DFT results

crystal; case; method; remark; result
wurtzite GaN with Sc on 16.7% of the cation sites, with the dopants confined to every second basal plane; stress-free, Ga40Sc8N48 cell, single domain; hybrid DFT (HSE06); the same calculation in r2SCAN+rVV10 missed its lab check; "piezoelectric strain coefficient d33 4.7 pm/V; piezoelectric strain coefficient d31 -2.1 pm/V; piezoelectric strain coefficient d15 -3.4 pm/V; d33,f (clamped film, along c) 3.26 pm/V"
Pca2_1 HfO2:(La,Al) with 3.12% La and 3.12% Al on the cation sublattice and 1.56% charge-compensating V_O on the O sublattice; zero stress, single Hf30LaAlO63 SQS, single domain, axis 1 ∥ long axis, axis 3 ∥ P (fluorite reference); DFT (LDA); not checked against measurements; "piezoelectric strain coefficient d33 -3.8 pm/V; piezoelectric strain coefficient d31 -1.2 pm/V; piezoelectric strain coefficient d32 -2.5 pm/V; piezoelectric strain coefficient d15 -2.0 pm/V; piezoelectric strain coefficient d24 5.6 pm/V; d33,f (clamped film, along c) -4.98 pm/V"
w-ZnS; stress-free, single domain; DFT-PBEsol; not checked against measurements; "piezoelectric strain coefficient d33 1.9 pm/V; piezoelectric strain coefficient d31 -1.3 pm/V; piezoelectric strain coefficient d15 -3.5 pm/V; d33,f (clamped film, along c) 1.13 pm/V"
Pca21-phase HfO2 with silicon on 3.12% of its cation sites and charge-uncompensated vacancies on 1.56% of its O sites; zero stress, single Hf31SiO63 SQS, single domain, axis 1 ∥ long axis, axis 3 ∥ P (fluorite reference); hybrid DFT (HSE06); not checked against measurements; "piezoelectric strain coefficient d33 -2.3 pm/V; piezoelectric strain coefficient d31 -4.2 pm/V; piezoelectric strain coefficient d32 -0.7 pm/V; piezoelectric strain coefficient d15 -4.4 pm/V; piezoelectric strain coefficient d24 10.0 pm/V; d33,f (clamped film, along c) -3.51 pm/V"
wurtzite Al0.67Sc0.33N with In on 8.33% of the cation sites; stress-free, one quasi-random Al28Sc16In4N48 cell, single domain; DFT-PBEsol; the same calculation in r2SCAN+rVV10 missed its lab check; "piezoelectric strain coefficient d33 25.2 pm/V; piezoelectric strain coefficient d31 -9.3 pm/V; piezoelectric strain coefficient d15 -3.2 pm/V; d33,f (clamped film, along c) 12.77 pm/V"
Sc/F co-substituted polar orthorhombic HfO2, Sc at 6.25% of the cation sublattice and F at 3.12% of the anion sublattice; zero stress, single Hf30Sc2O62F2 SQS, single domain, axis 1 ∥ long axis, axis 3 ∥ P (fluorite reference); DFT (r2SCAN); not checked against measurements; "piezoelectric strain coefficient d33 -1.4 pm/V; piezoelectric strain coefficient d31 -3.7 pm/V; piezoelectric strain coefficient d32 -1.8 pm/V; piezoelectric strain coefficient d15 -3.4 pm/V; piezoelectric strain coefficient d24 6.0 pm/V; d33,f (clamped film, along c) -2.94 pm/V"
wurtzite AlN with Ca on 12.5% of the cation sites and Ti on 12.5% of the cation sites; stress-free, one quasi-random Al36Ca6Ti6N48 cell, single domain; hybrid DFT (HSE06); the same calculation in r2SCAN+rVV10 missed its lab check; "piezoelectric strain coefficient d33 9.3 pm/V; piezoelectric strain coefficient d31 -3.5 pm/V; piezoelectric strain coefficient d15 -2.8 pm/V; d33,f (clamped film, along c) 6.24 pm/V"
HfO2:Sr (Pca2₁, Sr on 6.25% of cation sites, 3.12% of O sites vacant for charge balance), dopants filling adjacent (010) cation planes in turn; zero stress, Hf30Sr2O62 supercell, single domain, axis 1 ∥ long axis, axis 3 ∥ P (fluorite reference); r²SCAN+rVV10; not checked against measurements; "piezoelectric strain coefficient d33 -1.4 pm/V; piezoelectric strain coefficient d31 -3.7 pm/V; piezoelectric strain coefficient d32 -2.0 pm/V; piezoelectric strain coefficient d15 -5.8 pm/V; piezoelectric strain coefficient d24 4.6 pm/V; d33,f (clamped film, along c) -3.12 pm/V"
Y-doped wurtzite Al0.83Sc0.17N with Y on 4.17% of cation sites; zero external stress, random alloy modelled by one Al38Sc8Y2N48 SQS, no domain walls; r²SCAN+rVV10; this method missed its lab check; "piezoelectric strain coefficient d33 11.2 pm/V; piezoelectric strain coefficient d31 -4.4 pm/V; piezoelectric strain coefficient d15 -3.2 pm/V; d33,f (clamped film, along c) 7.16 pm/V"
Y-doped wurtzite Ga0.75Sc0.25N with Y on 2.08% of cation sites; zero external stress, random alloy modelled by one Ga35Sc12YN48 SQS, no domain walls; hybrid DFT (HSE06); the same calculation in r2SCAN+rVV10 missed its lab check; "piezoelectric strain coefficient d33 9.1 pm/V; piezoelectric strain coefficient d31 -3.6 pm/V; piezoelectric strain coefficient d15 -3.3 pm/V; d33,f (clamped film, along c) 5.84 pm/V"
wurtzite ZnO doped with In (12.5% of cation sites), charge-compensated by cation vacancies (6.25% of cation sites); zero external stress, random alloy modelled by one Zn39In6O48 SQS, no domain walls; DFT (LDA); "the same calculation in r2SCAN+rVV10 missed its lab check; the gap is narrow, which makes responses unsure"; "piezoelectric strain coefficient d33 16.6 pm/V; piezoelectric strain coefficient d31 -7.0 pm/V; piezoelectric strain coefficient d15 -12.3 pm/V; d33,f (clamped film, along c) 8.74 pm/V"
wurtzite AlN:C,O (4.17% C and 4.17% O on an anion-site basis); Al48C2N44O2 supercell, zero stress, monodomain; DFT (r2SCAN); the same calculation in r2SCAN+rVV10 missed its lab check; "piezoelectric strain coefficient d33 5.5 pm/V; piezoelectric strain coefficient d31 -2.2 pm/V; piezoelectric strain coefficient d15 -2.4 pm/V; d33,f (clamped film, along c) 4.22 pm/V"
polar orthorhombic (Pca21) Hf0.5Zr0.5O2 with W on 6.25% of the cation sites and compensating vacancies on 3.12% of the cation sites; stress-free, one quasi-random Zr15Hf14W2O64 cell, single domain, axis 1 the long one and 3 along the polarization as counted from fluorite; DFT (r2SCAN); not checked against measurements; "piezoelectric strain coefficient d33 -2.9 pm/V; piezoelectric strain coefficient d31 -11.8 pm/V; piezoelectric strain coefficient d32 -2.7 pm/V; piezoelectric strain coefficient d15 -7.3 pm/V; piezoelectric strain coefficient d24 5.4 pm/V; d33,f (clamped film, along c) -5.85 pm/V"
polar orthorhombic (Pca21) ZrO2 with Er on 6.25% of the cation sites and compensating vacancies on 1.56% of the O sites; stress-free, one quasi-random Zr30Er2O63 cell, single domain, axis 1 the long one and 3 along the polarization as counted from fluorite; r²SCAN+rVV10; not checked against measurements; "piezoelectric strain coefficient d33 -2.5 pm/V; piezoelectric strain coefficient d31 -1.3 pm/V; piezoelectric strain coefficient d32 -3.4 pm/V; piezoelectric strain coefficient d15 -2.2 pm/V; piezoelectric strain coefficient d24 8.7 pm/V; d33,f (clamped film, along c) -4.06 pm/V"
Pca2_1 Hf0.5Zr0.5O2:(Al,Si) with 12.5% Al and 6.25% Si on the cation sublattice and 3.12% charge-compensating V_O on the O sublattice; zero stress, single Hf13Zr13Al4Si2O62 SQS, single domain, axis 1 ∥ long axis, axis 3 ∥ P (fluorite reference); DFT-PBEsol; "not checked against measurements; uncertain, as one strain is very soft; functionals disagree widely"; piezoelectric strain coefficient d33 -4.1 pm/V
wurtzite AlN with La on 25% of the cation sites, with the dopants filling whole columns along c; stress-free, Al36La12N48 cell, single domain; r²SCAN+rVV10; this method missed its lab check; "piezoelectric strain coefficient d33 3.3 pm/V; piezoelectric strain coefficient d31 -1.8 pm/V; piezoelectric strain coefficient d15 -7.1 pm/V; d33,f (clamped film, along c) 2.48 pm/V"